Calculated properties

At the LDA+U level, Sr2MnTaO6 [Fm-3m] shows a density of states within about 0.2 eV of the Fermi level of 0.145 states/eV per atom, a spin polarisation near the Fermi level of 100 % and a largest spin moment on one atom of 3.807 μB.
According to r²SCAN, Lu₃Si₇ [Cmmm] has a density of states within about 0.2 eV of the Fermi level of 0.216 states/eV per atom.
According to GGA-PBEsol, Mn₃Ir₄ [I4/mmm] (remark: doubtful) has a density of states within about 0.2 eV of the Fermi level of 1.131 states/eV per atom.
At the GGA-PBEsol level, ScLuZr₆ [P-6m2] shows a density of states within about 0.2 eV of the Fermi level of 0.811 states/eV per atom.
According to TM, Mn₃Pt [Pm-3n] has a density of states within about 0.2 eV of the Fermi level of 1.688 states/eV per atom, a spin polarisation near the Fermi level of 70.46 % and a largest spin moment on one atom of 2.301 μB. When Mn3Pt (phase not stated) is measured, the ordered moment is 3 μB (for Mn, 77 K, atomically ordered).
At the r²SCAN level, Cd₃In₂Al [Cmmm] (ε_biax = -3.6% in the (001) plane, all other strains zero) shows a density of states within about 0.2 eV of the Fermi level of 0.341 states/eV per atom and a mean in-plane stress, positive in tension of -4.760 GPa.
At the WC level, PtNi₃Si₂ [P-6m2] shows a density of states within about 0.2 eV of the Fermi level of 0.563 states/eV per atom.
According to r²SCAN, WCo₅ [Amm2] has a density of states within about 0.2 eV of the Fermi level of 0.884 states/eV per atom, a spin polarisation near the Fermi level of -37.16 % and a largest spin moment on one atom of 1.889 μB.